Calculations on Pa2LiNa3Se6 (C2/m) with r2SCAN+rVV10 shifted to the HSE06 gap yield a refractive index at 589 nm normal to the ab plane of 2.30, a refractive index nb at 589 nm of 2.46 and a n (E ∥ a, λ = 589 nm) of 2.46.